Simulation summary

Calculations on melilite-type Na₂LiBe₂F₇ with DFT (r2SCAN) (remark: signs depend on the cell's orientation) yield a clamped-ion electro-optic coefficient r41 of -0.02 pm/V and a clamped-ion electro-optic coefficient r63 of -0.02 pm/V.
Calculations on orthorhombic BaZn₂Ti₂O₇ in Imm2 with DFT (r2SCAN) (remark: signs depend on the cell's orientation) yield a clamped-ion electro-optic coefficient r51 of 1.75 pm/V, a clamped-ion electro-optic coefficient r42 of 2.02 pm/V, a clamped-ion electro-optic coefficient r23 of 1.85 pm/V, a clamped-ion electro-optic coefficient r13 of 1.45 pm/V and a clamped-ion electro-optic coefficient r33 of -1.12 pm/V.